Calculated properties

r2SCAN meta-GGA run on β-Si3N4 in P63/m, N on Si's site, charge -1 (remark: such values missed their lab check) finished: N 1s XPS binding energy shift from the pristine host (initial-state approximation, one atom 0.6 Å away from the defect center) = 3.71 eV, initial-state N 1s ΔBE referenced to the defect-free host (1 atom, distance to defect center 1.4 Å, algebraic minimum over 2 nonequivalent sites at that distance) = 1.58 eV, N 1s BE shift vs. defect-free bulk in the initial-state approximation (single atom 1.4 Å from the defect centre, higher-valued of 2 environments at this distance) = 2.02 eV, N 1s XPS binding energy shift from the pristine host (initial-state approximation, one atom 2.0 Å away from the defect center) = -2.38 eV, N 1s XPS binding energy shift from the pristine host (initial-state approximation, one atom 2.4 Å away from the defect center) = -2.76 eV, N 1s XPS binding energy shift from the pristine host (initial-state approximation, one atom 3.0 Å away from the defect center) = -0.54 eV